First-principles data

ωB97M-V/SMD//B3LYP-D4 gives the aqueous cleavage of the Si-O bond of SiF3-OSiH3 (a cluster model of SiO2) by acid hydrolysis with H3O⁺ (2 further explicit waters, etchant at 1 mol/L, associative path) (remark: this method missed its lab check; the vibrations don't confirm a saddle; probably too high, as the hydronium must stay beside the bond) an E$_{el}$(TS1, Si-O formation) − E$_{el}$(separated reactants) of -0.9 kJ/mol.
ωB97M-V/SMD//B3LYP-D4 predicts that F⁻ attack on a SiH$_{2}$(GeH$_{3}$)-GeH$_{3}$ cluster representing SiGe with Si–Ge bond rupture in aqueous medium (no further explicit waters, etchant at 1 mol/L, associative path) (remark: this method missed its lab check; no saddle was found, so a constrained structure stands in for it; with so few waters the separated reactants lie too high, so the etchant seems too reactive) has an E$_{el}$(TS1, Si-F formation) − E$_{el}$(separated reactants) of -5.3 kJ/mol and an E$_{el}$(TS2, Si–Ge cleavage) − E$_{el}$(separated reactants) of -26.1 kJ/mol.
ωB97M-V/SMD//B3LYP-D4 gives the aqueous cleavage of the Si-Ge bond of SiF3-Ge(SiH3)3 (a cluster model of SiGe) by OH⁻ (3 further explicit waters, etchant at 1 mol/L, associative path) (remark: this method missed its lab check; no saddle was found, so a constrained structure stands in for it) an electronic energy change from the isolated reactants to the first TS (silicon–oxygen bond formation and hydrogen transfer) of -27.8 kJ/mol.
ωB97M-V/SMD//B3LYP-D4 gives the aqueous cleavage of the Ge-N bond of GeF3-NHGe(OH)3 (a cluster model of the oxidised surface of a nitride of Ge) by water (3 further explicit waters, in pure water, associative path) (remark: this method missed its lab check; no saddle was found, so a constrained structure stands in for it) an E$_{el}$(TS1, Ge-O formation) − E$_{el}$(separated reactants) of -38.8 kJ/mol.
ωB97M-V/SMD//B3LYP-D4 predicts that the aqueous cleavage of the Si-O bond of SiF3-OSi(OH)3 (a cluster model of SiO2) by HF2⁻ (2 further explicit waters, etchant at 1 mol/L, associative path) (remark: this method missed its lab check; the vibrations don't confirm a saddle) has an E$_{el}$(TS1, Si-F formation) − E$_{el}$(separated reactants) of -52.8 kJ/mol.
ωB97M-V/SMD//B3LYP-D4 predicts that the wet-etch step in which aqueous HF$_{2}$⁻ breaks the Si-O bond of the SiO$_{2}$ cluster model SiF$_{3}$-OSiH$_{3}$ (no further explicit waters, etchant at 1 mol/L, associative path) (remark: this method missed its lab check; no saddle was found, so a constrained structure stands in for it; with so few waters the separated reactants lie too high, so the etchant seems too reactive) has an E$_{el}$(TS1, Si-F formation) − E$_{el}$(separated reactants) of -19.0 kJ/mol.
ωB97M-V/SMD//B3LYP-D4 predicts that Ga–N bond cleavage in Ga(OH)$_{2}$(H$_{2}$O)-NHGa(OH)$_{2}$(H$_{2}$O) (a cluster model of GaN) by HF in aqueous solution (3 additional explicit waters, etchant concentration 1 mol/L, via initial coordination of the entering group to the metal) (remark: this method missed its lab check; includes the metal's uptake of water; the metal may hold too few waters; forms with a further bridge, which can be much lower, were left out) has an E$_{el}$(TS1, Ga-F formation) − E$_{el}$(separated reactants) of -80.0 kJ/mol.
ωB97M-V/SMD//B3LYP-D4 predicts that the aqueous cleavage of the Si-O bond of Si-OH at a corner of the cage Si4O6, whose other corners bear H (a cluster model of SiO2) by H3PO4 (1 M etchant, 3 more waters treated explicitly, associative channel) (remark: this method missed its lab check) has an E$_{el}$(TS1, Si-O formation) − E$_{el}$(separated reactants) of -28.3 kJ/mol and an electronic energy of INT1 (adduct) relative to the isolated reactants of -33.6 kJ/mol.
ωB97M-V/SMD//B3LYP-D4 gives H$_{3}$O⁺-assisted cleavage of the Ge–O bond by HF in water for the Ge(OH)-OGeOH cluster model of GeO (extra explicit H2O: 3, etchant: 1 mol/L, preassociated, mechanism: associative) (remark: this method missed its lab check; no saddle was found, so a constrained structure stands in for it) an E$_{el}$(TS1, Ge-O formation) − E$_{el}$(separated reactants) of -48.1 kJ/mol.
ωB97M-V/SMD//B3LYP-D4 gives Si–O bond cleavage by aqueous F⁻ in the low-k organosilicate cluster model Si(CH$_{3}$)$_{2}$(OH)-OSi(OH)$_{3}$ (1 M etchant, 3 more waters treated explicitly, associative channel) (remark: this method missed its lab check; no saddle was found, so a constrained structure stands in for it) an E$_{el}$(TS1, Si-F formation) − E$_{el}$(separated reactants) of -31.4 kJ/mol.